DFT results

[WC] niobium metal (Pm-3n): density of states within about 0.4 eV of the Fermi level = 1.406 states/eV per atom
[PBEsol] Pt2Ge3S2Se3 (R3m), pressure: 0.5 GPa: density of states within about 0.2 eV of the Fermi level = 0.399 states/eV per atom
[r²SCAN+rVV10] MnPdNi10 (C2/m): formation energy = -0.05 eV/atom
[PBEsol] Cr2Mn3Al (P4/mmm), +1.5% biaxial strain in the (001) plane: theoretical band gap = 0.00 eV
[PET-OMAD-S (machine-learned potential)] LiAgIn2Te4 (I-4): formation energy = -0.40 eV/atom
[HSE06] Ba2CuAuO4 (P4/mmm): lowest optical phonon at the zone centre (negative if imaginary) = 69.23 cm⁻¹
[PBEsol] RhCu2Zn3 (P4/mmm): volume = 12.6 Å³/atom
[PBEsol] MnRhPtSn (F-43m): formation energy = -0.33 eV/atom
[PET-MAD-S 1.6 (machine-learned potential)] Pt6Ag2B (Fm-3m): shear modulus (Hill average) = 43.85 GPa, Young's modulus (Hill average) = 121.9 GPa, elastic constant C11 = 248.1 GPa, elastic constant C12 = 153.9 GPa, elastic constant C44 = 41.81 GPa, Poisson's ratio (Hill average) = 0.390
[mBEEF] NaSrIrH6 (F-43m): mean electron effective mass = 0.56 m_e
[rSCAN] RbGaGe (P63/mmc): volume = 30.2 Å³/atom
[HSE06] TaNbMo2C2 (P3m1): theoretical band gap = 0.00 eV
[r2SCAN] CsAgO2 (C2/c), on the lattice of RbAgO2 (remark: without LO-TO splitting): highest zone-center phonon frequency = 612 cm-1
[r2SCAN] AgMn2TlTe4 (I-42m): volume = 33.2 Å³/atom
[PBEsol] MgHg4Se3Te2 (R3m): bulk modulus = 45 GPa
[MS2] GeCu (P63/mmc): density of states within about 0.2 eV of the Fermi level = 0.331 states/eV per atom
[PBE0] MgCdS2 (Pmmn): theoretical band gap = 2.90 eV
[HSE06] Ge4SSe3 (Pmmm): formation energy = -0.14 eV/atom
[PBEsol] Mg2Al3In3 (C222): bulk modulus = 53 GPa
[HSE06] Al4BP5 (R3m): theoretical smallest direct gap = 1.882 eV, hole mass (harmonic mean over directions) = 0.352 m_e
[HSE06] Cs2HgGeCl6 (Fm-3m): lowest optical phonon at the zone centre (negative if imaginary) = 38.06 cm⁻¹
[r2SCAN] double perovskite La2FeCoO6 (R-3): net magnetic moment = 0.50 μB/atom
[r2SCAN] CaCuO2 (Cmmm): lattice constant a = 5.420 Å, lattice constant b = 5.422 Å, lattice constant c = 3.165 Å, density = 4.843 g/cm³, mean distance to the nearest neighbour = 2.059 Å, mean distance from Cu to its 4 nearest neighbours = 1.917 Å
[r2SCAN] Dy2AsO2 (I4/mmm), on the lattice of Sc2AsO2: net magnetic moment = 2.01 μB/atom
[r2SCAN] Pt2B (P63/mmc), +1.5% isotropic strain within the (0001) plane: volume = 13.0 Å³/atom
[r2SCAN] In7P2As2Sb3 (R3m), +2.4% [0001] uniaxial strain: volume = 30.9 Å³/atom
[HSE06+D3(BJ)] ScSbSeTe2 (C2/m): volume = 27.9 Å³/atom
[LDA] MgCd2Hg2Te5 (Imm2): volume = 33.6 Å³/atom
[rVV10] Li2TeIBr5 (Cm), +2% uniaxial strain along [100] (remark: without LO-TO splitting): highest zone-center phonon frequency = 262 cm-1
[PBEsol] HfGeN2O (I4mm) (remark: without LO-TO splitting): highest zone-center phonon frequency = 864 cm-1
[rVV10] tungsten pentafluoride (C2/c), ε_biax = +2.4% in the (001) plane, all other strains zero: lowest optical phonon at the zone centre (negative if imaginary) = 61.80 cm⁻¹
[GW (G₀W₀@PBEsol)] Ag2B2SeS3 (P1): theoretical band gap = 2.37 eV